First-principles data

According to DFT-HSE06, P at the Si position complexed with P at the Si position in beta-Si3N4 (charge -1, spin 1/2, about C1 symmetry, nucleus: N with 2 Si at 1.73 Å and 1 P at 1.76 Å, 1.76 Å from the atom with the most spin) (remark: this charge is never the stable one) has a net p spin on the atom (in its PAW sphere) of 0.024 electrons. According to DFT-HSE06, P at the Si position complexed with B at the Si position in alpha-quartz SiO2 (P3221, no. 154) (charge -1, spin 1/2, about C1 symmetry, nucleus: O with 1 B at 1.49 Å and 1 P at 1.60 Å, 1.6 Å from the atom with the most spin) (remark: this charge is never the stable one) has a net p spin on the atom (in its PAW sphere) of 0.156 electrons. At the DFT-HSE06 level, Au at the Hf position in monoclinic HfO2 (charge +2, spin 1/2, about C1 symmetry, nucleus: O with 4 Hf at 2.15 to 2.24 Å, 2.52 Å from the atom with the most spin) shows a net p spin on the atom (in its PAW sphere) of 0.024 electrons. At the DFT-HSE06 level, Mg at the Al position in wurtzite AlN (charge 0, spin 1/2, about C3v symmetry, nucleus: N with 3 Al at 1.91 Å and 1 Mg at 2.25 Å, with the most spin) shows a net p spin on the atom (in its PAW sphere) of 0.435 electrons. According to DFT-HSE06, Na at the Ga position in β-Ga2O3 (charge -1, spin 1/2, on the Ga site with 6 O at a mean 2.00 Å, about C1 symmetry, nucleus: O with 3 Ga at 1.84 to 1.97 Å, 2.8 Å from the atom with the most spin) has a net p spin on the atom (in its PAW sphere) of 0.050 electrons. At the DFT-HSE06 level, a Zn monovacancy complexed with Mg at the Zn position in wurtzite ZnO (P63mc, no. 186) (charge 0, spin 1, about C1 symmetry, nucleus: O with 3 Zn at 2.00 to 2.01 Å, 3.66 Å from the atom with the most spin) shows a net p spin on the atom (in its PAW sphere) of 0.675 electrons. According to DFT-HSE06, an O monovacancy complexed with Li at the Zn position in monoclinic InGaZnO4 (P2/m, no. 10) (Ga and Zn ordered in rows, charge 0, spin 1/2, on the O site with 3 In and 1 Zn at a mean 2.12 Å, about Cs symmetry, nucleus: O with 1 Zn at 2.03 Å and 3 In at 2.13 to 2.19 Å, 3.94 Å from the atom with the most spin) (remark: this charge is never the stable one) has a net p spin on the atom (in its PAW sphere) of 0.051 electrons. According to DFT-HSE06, O on N's site in Si2N2O (Cmc21) (charge 0, spin 1/2, about C1 symmetry, nucleus: O with 2 Si at 1.62 to 1.63 Å, 1.62 Å from the atom with the most spin) (remark: this charge is never the stable one) has a net p spin on the atom (in its PAW sphere) of 0.063 electrons. At the DFT-HSE06 level, N at the O position in rutile GeO2 (charge 0, spin 1/2, about C2v symmetry, nucleus: O with 3 Ge at 1.88 to 1.90 Å, 2.47 Å from the atom with the most spin) shows a net p spin on the atom (in its PAW sphere) of 0.001 electrons. According to DFT-HSE06, La at the Hf position in monoclinic HfZrO4 (Pc, no. 7) (polar orthorhombic phase, Hf and Zr in alternate (001) planes, charge +1, spin 1, about C1 symmetry, nucleus: O with 2 Hf at 2.14 to 2.20 Å, 1 Zr at 2.28 Å and 1 O at 2.31 Å, with the most spin) (remark: a lower, rearranged state exists; the defect's images may have set the spin's place) has a net p spin on the atom (in its PAW sphere) of 0.513 electrons. At the DFT-HSE06 level, interstitial F in bixbyite In2O3 (Ia-3) (charge 0, spin 1/2, about C1 symmetry, nucleus: O with 3 In at 2.11 to 2.27 Å and 1 F at 2.26 Å, with the most spin) shows a net p spin on the atom (in its PAW sphere) of 0.701 electrons. According to DFT-HSE06, Si at the Zr position in monoclinic ZrO2 (charge -1, spin 1/2, about C1 symmetry, nucleus: O with 1 Si at 1.66 Å and 2 Zr at 2.13 to 2.22 Å, 1.66 Å from the atom with the most spin) has a net p spin on the atom (in its PAW sphere) of 0.036 electrons. According to DFT-HSE06, Al at the Ti position in anatase TiO2 (I41/amd, no. 141) (charge +1, spin 1, about Cs symmetry, nucleus: Ti with 6 O at 1.85 to 2.28 Å, 2.06 Å from the atom with the most spin) (remark: a lower, rearranged state exists) has a net p spin on the atom (in its PAW sphere) of -0.005 electrons and a net d spin on the atom (in its PAW sphere) of -0.036 electrons. At the DFT-HSE06 level, an Al monovacancy in theta-Al2O3 (charge +2, spin 3/2, on the Al site with 4 O at a mean 1.77 Å, about C1 symmetry, nucleus: O with 3 Al at 1.79 to 1.93 Å, 4.73 Å from the atom with the most spin) (remark: a lower, rearranged state exists; the state is in doubt; the ground state is unsure) shows a net p spin on the atom (in its PAW sphere) of 0.387 electrons. According to DFT-HSE06, interstitial O in cubic Y2O3 (charge +1, spin 1/2, about C1 symmetry, nucleus: O with 4 Y at 2.26 to 2.35 Å, 2.85 Å from the atom with the most spin) has a net p spin on the atom (in its PAW sphere) of 0.025 electrons. According to DFT-HSE06, N at the O position in tetragonal HfSiO4 (I41/amd, no. 141) (charge +3, spin 1, about C1 symmetry, nucleus: N with 1 O at 1.29 Å and 2 Hf at 2.52 to 2.89 Å, part of the defect and with the most spin) (remark: this charge is never the stable one; a lower, rearranged state exists) has a net p spin on the atom (in its PAW sphere) of 1.041 electrons.